formula & space group & case & functional & remark & result \\
\hline
hydroxylated α-Al2O3(0001), with 15.3 bridging OH per nm² & - & band of the O-H stretch of hydrogen-bonded OH bonded to two Al and Ru (one mode per cell) at the reacting site after the step Ru(chd)(CO)3 → Ru(chd)(CO)2* + CO (chd = 1,3-cyclohexadiene), 1.4 nm² cell & r²SCAN+rVV10 & such values missed their lab check in r2SCAN+rVV10; the product may have lower forms & ν̃_harm 3468 cm-1; harmonic frequency with H replaced by D 2524 cm-1 \\
pristine Ir(111) & - & band of the antisymmetric C-H stretch of CH3 bonded to Ir (2 modes per cell) at the reacting site before the step Me* + H* → CH4 (earlier: CH4 dissociates at a bond to H), lateral cell size 1.0 nm² & PBEsol & such values missed their lab check in r2SCAN+rVV10 & intensity-weighted average harmonic wavenumber 3043 cm-1 \\
OH-terminated α-cristobalite SiO2(101) with 4.9 single Si-OH groups per nm² & - & band of the bend of OH bonded to Si (mixed with the Si-O stretch of OH bonded to Si; motion of the slab's own bonds; 3 modes per cell) at the reacting site after the step Ga-O-H* + HfCl4 → Ga-O-HfCl3* + HCl (earlier: GaMe3 binds at O-H and loses Me as CH4, then H2O replaces the grafted group's Me with OH, releasing CH4 (twice)), lateral cell size 1.6 nm² & PBEsol & such values missed their lab check in r2SCAN+rVV10; another conformer than in r2SCAN+rVV10; the product may have lower forms & intensity-weighted average harmonic wavenumber 885 cm-1 \\
zinc blende InP & F-43m & complex formed by a beryllium atom occupying an indium lattice site and a silicon atom occupying an indium lattice site, charge 0, Cs symmetry, local vibrational mode: the 2nd highest of 12 found about its light atoms & r2SCAN & further local modes may be missing; the cell may be too small & ν_harm 445 cm-1; harmonic frequency calculated in the 64-atom host supercell with one k-point 445 cm-1; harmonic frequency with the defect's ²⁸Si replaced by ³⁰Si 444 cm-1 \\